{"compound": "Sn2HfGeN4", "space_group": "Cm", "system": "+3% uniaxial strain along [010]", "method": "PBEsol", "strain energy Es [meV per atom]": 6.926, "applied uniaxial stress (σ > 0 for tension) [GPa]": 4.814}
{"compound": "LiNbO2 (lithium niobite)", "space_group": "#194", "system": "ε = -3% along [11-20], all other strain components zero", "method": "r2SCAN+D3(BJ)-ATM", "strain energy Es [meV per atom]": 13.04, "applied uniaxial stress (σ > 0 for tension) [GPa]": -15.26}
{"compound": "Y2CBr2", "space_group": "#166", "system": "[11-20], [0001] shear strain component = +2.4%", "method": "r2SCAN+rVV10", "strain energy Es [meV per atom]": 0.432, "shear stress [GPa]": 0.243}
{"compound": "HfSiO4", "space_group": "I41/amd", "system": "+1% biaxial strain in the (100) plane", "method": "r²SCAN", "strain energy Es [meV per atom]": 3.747, "average of the two in-plane principal stresses (tension taken as positive) [GPa]": 5.459}
{"compound": "Cd4BeTe5", "space_group": "#160", "system": "under uniaxial strain of +1% in the [0001] direction", "method": "PBEsol", "strain energy Es [meV per atom]": 0.608, "applied uniaxial stress (σ > 0 for tension) [GPa]": 0.618}
{"compound": "Mg2CdZnO4", "space_group": "#166", "system": "under uniaxial strain of +1% in the [0001] direction", "method": "r²SCAN", "strain energy Es [meV per atom]": 0.845, "applied uniaxial stress (σ > 0 for tension) [GPa]": 2.751}
{"compound": "ordered PbS0.8Te0.2", "space_group": "#166", "system": "-2% biaxial strain parallel to (11-20)", "method": "r²SCAN", "strain energy Es [meV per atom]": 7.364, "average of the two in-plane principal stresses (tension taken as positive) [GPa]": -2.160}
{"compound": "Rb2AuCl", "space_group": "#63", "system": "ε = +2.4% along [010], all other strain components zero", "method": "r²SCAN", "strain energy Es [meV per atom]": 1.688, "applied uniaxial stress (σ > 0 for tension) [GPa]": 0.588}
{"compound": "CaMgZn2Al", "space_group": "I-4m2", "system": "-1.5% biaxial strain in the (001) plane", "method": "r2SCAN+D3(BJ)-ATM", "remark": "doubtful", "strain energy Es [meV per atom]": 2.830}
{"compound": "argutite (germanium dioxide)", "system": "[001], [100] shear strain component = +3.6%", "method": "rigid-ion Morse (force field)", "strain energy Es [meV per atom]": 6.426, "shear stress [GPa]": 6.076}
{"compound": "BeZn4Se3Te2", "space_group": "#44", "system": "under uniaxial strain of -0.5% in the [010] direction", "method": "PET-OMat-S (machine-learned potential)", "strain energy Es [meV per atom]": 0.136, "applied uniaxial stress (σ > 0 for tension) [GPa]": -0.367}
{"compound": "hexagonal cadmium telluride", "system": "-0.75% biaxial strain parallel to (11-20)", "method": "Stillinger-Weber (force field)", "strain energy Es [meV per atom]": 0.680, "average of the two in-plane principal stresses (tension taken as positive) [GPa]": -0.416}
{"compound": "CaMg2Bi2", "space_group": "#164", "system": "-0.75% biaxial strain parallel to (0001)", "method": "PBEsol", "strain energy Es [meV per atom]": 0.946, "average of the two in-plane principal stresses (tension taken as positive) [GPa]": -0.648}
{"compound": "ordered ZnSe0.5Te0.5", "space_group": "#160", "system": "+2% biaxial strain parallel to (0001)", "method": "SevenNet-0 (machine-learned potential)", "strain energy Es [meV per atom]": 5.402, "average of the two in-plane principal stresses (tension taken as positive) [GPa]": 1.621}
{"compound": "Mg6SSe2Te3", "space_group": "#6", "system": "-2.4% biaxial strain parallel to (100)", "method": "LDA", "strain energy Es [meV per atom]": 6.287, "average of the two in-plane principal stresses (tension taken as positive) [GPa]": -1.465}
{"compound": "Cd2Hg3S3Se2", "space_group": "#44", "system": "+1.2% biaxial strain parallel to (001)", "method": "Stillinger-Weber (force field)", "strain energy Es [meV per atom]": 2.006, "average of the two in-plane principal stresses (tension taken as positive) [GPa]": 1.014}